Calculated properties

We ran LAK on r2SCAN geometries on an In atom (bonded to 5 O; 3.21 Å from the defect) at an O vacancy holding one H (charge +1; as H on metal; the missing O was bonded to 2 In and 1 Ga; nearest metals In at 2.0 Å, Ga at 2.0 Å, In at 2.1 Å, Ga at 3.0 Å and In at 3.5 Å) in amorphous InGaZnO4 of low density (5.24 g/cm³) (remark: such values missed their lab check, which had only other elements; a learned potential made the glass) and found that its ¹¹⁵In nuclear quadrupole coupling constant (C_Q) is 219 MHz.